Simulation summary

UCrO4 (space group P21/c) by r2SCAN → magnetization M 0.67 μ_B/atom